DFT results

thermal ALD of Rh on Rh(111) from Rh(Me-amd)(CO)2, then O3 (doses: 10 Pa for 2 s then 100 Pa for 10 s, with 5 s purges, Me-amd: N,N'-dimethylacetamidinate) was studied in a mean-field microkinetic model on r2SCAN+rVV10//rev-vdW-DF2 (worse than guessing on published processes) (remark: this model missed its lab check; the model has no sink for the precursor's carbon, so any that stays limits growth; the slab's lower magnetic state isn't used; unlimited, CVD-like growth from an endless supply of gas, with solid C favoured), where its net Rh deposition per ALD cycle at 400 °C equals 13 atoms/nm².